First-principles data

compound	symmetry	system	theory	remark	result
Fe2Co2PtNi(110)	P4/mmm, tetragonal	8.2 Å thin film	PBEsol	doubtful	electronic DOS in a window of about ±0.2 eV centered on the Fermi energy 0.902 states/eV per atom; degree of spin polarisation around EF -71.50 %
TiGe2(010)	Immm, orthorhombic	8.8 Å thin film	r2SCAN	doubtful	electronic DOS in a window of about ±0.2 eV centered on the Fermi energy 0.407 states/eV per atom
TiSe	Pnma, orthorhombic	-	PBEsol	-	electronic DOS in a window of about ±0.2 eV centered on the Fermi energy 0.541 states/eV per atom
TiPdSi2(100)	Pmn21, orthorhombic	5.9 Å thin film	PBE	-	electronic DOS in a window of about ±0.2 eV centered on the Fermi energy 0.636 states/eV per atom